DFT results

At the rev-vdW-DF2 with spin-orbit coupling level, a 6-layer stack of MoS2 in AbA BcB CaC AbA BcB CaC stacking (sites lettered from the bottom, anions in capitals) (remark: not checked against measurements) shows a layer-resolved CBM weight (layer 5, numbered bottom to top) of 2 % and a layer-resolved CBM weight (layer 6, numbered bottom to top) of 0.00 %.
At the rev-vdW-DF2 with spin-orbit coupling level, AbA-BcB-AbA-BcB-AbA-BcB-stacked 6-layer WS2 (registry given bottom first, anions in caps) (remark: not checked against measurements) shows a layer-resolved CBM weight (layer 5, numbered bottom to top) of 21 % and a layer-resolved CBM weight (layer 6, numbered bottom to top) of 6 %.
According to r2SCAN+rVV10, multilayer WSe2 with 6 layers ordered AbA, BcB, CaC, AbA, BcB, CaC from the bottom up (registry given bottom first, anions in caps) (remark: not checked against measurements) has a layer-resolved CBM weight (layer 5, numbered bottom to top) of 3 % and a layer-resolved CBM weight (layer 6, numbered bottom to top) of 0.00 %.